Simulation summary

1. the Al adatom on Al-terminated θ-CuAl2(110), top atoms shifted to the lowest form found in the cut's own cell: GGA-PBEsol (remark: the same calculation in r2SCAN missed its lab check on pure metals' adatoms) migration barrier (along [1-11]) 0.69 eV, activation energy of diffusion, formation plus migration (along [1-11], stoichiometric crystal at 300 °C) 1.06 eV, migration barrier (across [1-11]) 0.53 eV, activation energy of diffusion, formation plus migration (across [1-11], stoichiometric crystal at 300 °C) 0.90 eV
2. InGaZnO4 (amorphous, quench rate = 3 K/ps), O atom (bonded to 1 In and 2 Ga; 3.29 Å from the defect) at an O vacancy (charge +2; the missing O was bonded to 1 In, 1 Ga and 2 Zn; nearest metals Zn at 1.8 Å, Zn at 1.8 Å, Ga at 2.7 Å, In at 3.0 Å and Zn at 3.0 Å): r²SCAN (remark: such values missed their lab check; a learned potential made the glass; includes a lasting rearrangement of the glass) quadrupole coupling C_Q of ¹⁷O 3.63 MHz, field-gradient asymmetry η 0.83
3. Cu in Fm-3m, Ru-H pair (Ru on Cu's site and interstitial H), 108-site supercell, 1.69 Å apart, sharing 3 host neighbours, H beside 3 Cu: PBEsol on rescaled r2SCAN geometries (remark: not checked against measurements) binding energy (positive if they attract) 0.027 eV
4. α-cristobalite SiO2(101) with a surface NH2 density of 4.9 nm⁻², reaction N-H* + MoCl5 → N-MoCl4* + HCl, surface cell area 1.63 nm², p = 10 Pa: transition-state theory on HSE06-D3(BJ)//r2SCAN+rVV10 (remark: r2SCAN+rVV10 missed its lab check on sticking probabilities; the adsorbed by-product has given its proton to another atom; the slab has a lower form; the surface is metastable, as it has a lower form) log10 of the reverse rate constant in s⁻¹ (250 °C) 9.5
5. reaction HF* → F* + H* on Si/Ti-terminated C54-TiSi2(131) (axes a < b < c): harmonic transition-state theory on r2SCAN+rVV10//rev-vdW-DF2 (remark: the same calculation in rev-vdW-DF2 missed its lab check on barriers) log10 of the forward rate constant in s⁻¹ (200 °C) 13.0, log10 of the forward rate constant in s⁻¹ (300 °C) 13.0, log10 of the forward rate constant in s⁻¹ (400 °C) 12.9, log10 of the backward rate constant in s⁻¹ (300 °C, per site at unit coverages) 0.4, log10 of the reaction probability per collision from the gas (300 °C) 0.0
6. ferroelectric orthorhombic HfO2, point defect N_{i}: r2SCAN with HSE06 band edges (remark: a lower state may be missing; a further charge may be stable) highest stable charge 3 e, lowest stable charge -3 e
7. amorphous multicomponent oxide with In, Ga and Zn cations in a mole ratio of 4:2:3, In atom (bonded to 5 O; 3.70 Å from the defect) at interstitial H (charge -1; as a hydroxyl; nearest metals Ga at 2.3 Å, Zn at 2.5 Å, Zn at 2.5 Å, Zn at 2.5 Å and Ga at 2.6 Å): HSE06 on r2SCAN geometries (remark: such values missed their lab check, which had only other elements; a learned potential made the glass; it may ionize in a larger cell; metals trap two of the electrons, and in HSE06 such forms are almost never as stable as charge +1) quadrupole coupling C_Q of ¹¹⁵In -246 MHz
8. the reaction CH3CC* → CH2CC* + H* on N-terminated ε-TaN(10-11): optB88-vdW//rev-vdW-DF2 (remark: the same calculation in rev-vdW-DF2 missed its lab check) activation barrier from the adsorbed reactant 0.53 eV
9. pristine W(110), ordered monolayer of the alcohol C4H10O (R-OH → RO* + ½ H2, R = butyl): r2SCAN+rVV10 on rev-vdW-DF2 geometries (remark: this kind of calculation missed its lab check) packing density with the lowest energy per molecule (out of 3.54, 4.04 and 4.72) 3.54 molecules/nm²
10. an isolated pair of neutral Mg and P atoms, lowest electronic state found, spin-unrestricted: scalar-relativistic PBE0 (remark: unlike r2SCAN's) net number of unpaired spins (0.15 Å apart) 1, net number of unpaired spins (2.2 Å apart) 3
11. a stack of amorphous HfO2 on amorphous InGaZn4O7, interface 1: r²SCAN (remark: one small model of the interface; the same calculation in HSE06 missed its lab check) valence band offset (VBM of amorphous InGaZn4O7 less that of amorphous HfO2) -0.15 eV, conduction band offset (CBM of amorphous HfO2 less that of amorphous InGaZn4O7) 3.28 eV
12. Dy-substituted polar orthorhombic ZrO2 with Dy on 18.8% of cation sites and 4.69% of the O sites vacant to compensate it, cell and ions relaxed to zero stress, single Zr26Dy6O61 SQS cell, single-domain state, 1 along the long axis, 3 along P measured from the fluorite phase: GGA-PBEsol (remark: not checked against measurements; the polar phase is strongly distorted; a more distorted form of the stress-free polar phase is lower) elastic constant C11 300 GPa, elastic constant C22 363 GPa, elastic constant C33 364 GPa, elastic constant C23 128 GPa, elastic constant C13 102 GPa, elastic constant C12 123 GPa
13. amorphous In-Ga-Zn oxide (In:Ga:Zn = 3:1:2), Zn atom (bonded to 4 O; to 5 O without the defect; 3.54 Å from the defect) at an O vacancy (charge 0; the missing O was bonded to 2 In and 1 Ga; nearest metals In at 1.5 Å, In at 1.6 Å, Ga at 2.9 Å, Ga at 3.1 Å and In at 3.4 Å): LAK on r2SCAN geometries (remark: such values missed their lab check; a learned potential made the glass; it may ionize in a larger cell; includes a lasting rearrangement of the glass) quadrupole coupling C_Q of ⁶⁷Zn -23.4 MHz
14. NiHg4 in Im-3m, r2SCAN-optimized geometry: r2SCAN + Boltzmann transport with a constant relaxation time (remark: this method missed its lab check on Hall coefficients for a constant mean free path) ordinary weak-field Hall coefficient at 295 K (negative if electron-like) 5.36 ×10⁻¹⁰ m³/C
15. Al self-diffusion along the Σ11 (332)[1-10] symmetric tilt grain boundary in fcc Al: GGA-PBEsol (remark: the same calculation in r2SCAN missed its lab check) activation energy including any defect formation (along [1-10]) 0.81 eV, activation energy including any defect formation (along [11-3]) 1.11 eV
16. zinc-blende SiC (3C, F-43m) with 6.25% Ga substitution on the C sublattice (3.0×10²¹ dopants/cm³), non-SOC calculation, ordered array of neutral impurities, host at its undoped r2SCAN lattice constants: HSE06 on r2SCAN geometries (remark: not checked against measurements; its carriers are neither clearly free nor bound; the valence band edge is ill-defined) shift on doping of the lowest level into which the valence band edge splits -0.554 eV, spectral weight of the lowest level into which the valence band edge splits 60 %, shift on doping of the second-lowest level into which the valence band edge splits 1.552 eV, spectral weight of the second-lowest level into which the valence band edge splits 34 %
17. the reaction HI* + Cl* → HCl* + I* on Mo(110) precovered with 8.9 Cl per nm², 1.12 nm² cell: optB88-vdW//rev-vdW-DF2 (remark: not checked against measurements; the layer rearranges into a higher form than its reference, and a lower one may exist) reaction energy (each species adsorbed separately) -0.07 eV
18. reaction TiCl3(NH3)⁺(g) → TiCl2(NH3)(g) + Cl⁺(g): ωB97M-V//ωB97X-D3(BJ) (remark: not checked against measurements; unsure, as CCSD(T) disagrees) dissociation energy at 0 K 9.78 eV
19. bare wurtzite ZnO(10-10), ordered monolayer of the phosphonic acid C12H27O3P (R-PO(OH)2 → RPO3H* + H*, R = dodecyl, H* on a surface anion), packing density 2.39 molecules/nm², 2 per supercell: rev-vdW-DF2 (remark: this kind of calculation missed its lab check) monolayer thickness (from the uncoated surface's top atom to the molecules', not counting H) 9.3 Å
20. monoclinic ZrO2 in P21/c, interstitial Zr, charge -1, spin 1/2, about C1 symmetry, nucleus: Zr with 7 O at 2.04 to 2.29 Å, 3.37 Å from the atom with the most spin: PBEsol on HSE06 geometries (remark: hardly checked against measurements for such a metal; the orbital term is left out, and may be large; the isotropic part lacks core polarization) axial ⁹¹Zr hyperfine coupling b (A∥ = a + 2b) -0.43 MHz
21. β-Si3N4(0001) surface terminated with 6.0 OH nm⁻² and 6.0 NH nm⁻², reaction OH* + aniline → NHPh* + H2O, surface cell area 1.50 nm², p = 10 Pa: transition-state theory on rev-vdW-DF2//r2SCAN+rVV10 (remark: this method missed its lab check on sticking probabilities; the slab has a lower form) log10 of the net rate per site in s⁻¹, ignoring competing reactions (150 °C) -22.9, log10 of the net rate per site in s⁻¹, ignoring competing reactions (250 °C) -18.7, log10 of the net rate per site in s⁻¹, ignoring competing reactions (350 °C) -15.9, log10 of the net rate per site in s⁻¹, ignoring competing reactions (450 °C) -13.9
22. SnF4(001), reaction Sn(Me2amd)* + 3 F* → Sn vacancy + SnF3(Me2amd)(g) (Me2amd = N,N'-dimethylacetamidinate) at a top Sn atom (originally bonded to 6 F), 1.65 nm² supercell: RPBE//r2SCAN+rVV10 (remark: not checked against measurements) desorption energy of the etch product 0.92 eV
23. amorphous multicomponent oxide with In, Ga and Zn cations in a mole ratio of 2:1:2, Zn atom (with a share of the trapped electrons; neighbours O at 1.96, 1.99 and 2.08 Å; nearest metal Zn at 2.46 Å; 2.44 Å from the defect) at interstitial H (charge -1; as a hydroxyl; nearest metals Ga at 2.4 Å, Zn at 2.4 Å, Zn at 2.6 Å, Zn at 2.7 Å and Zn at 2.9 Å): r²SCAN (remark: a learned potential made the glass; metals trap two of the electrons, and in HSE06 such forms are almost never as stable as charge +1; includes a lasting rearrangement of the glass) gain of s electrons in the atom's sphere (relative to the same atom without the defect) 0.04
24. the gas-phase dissociative electron attachment e⁻ + LaS → La⁻ + S: ωB97M-V//ωB97X-D3(BJ) (remark: not checked against measurements; an atom's spin-orbit lowering may be too small) thermochemical threshold energy at 0 K 5.39 eV